DFT results

crystal & space group & case & theory & substitutional energy [eV] \\
\hline
IST (In$_3$SbTe$_2$) & P-3m1, no. 164 & P substitutional on Te ($\mathrm{P_{Te}}$), 1 of 8 replaced & r2SCAN meta-GGA & 0.87 \\
MgLa$_4$N & P-1, no. 2 & C substitutional on N ($\mathrm{C_{N}}$), 1 of 6 replaced & MACE-MPA-0 (machine-learned potential) & 2.46 \\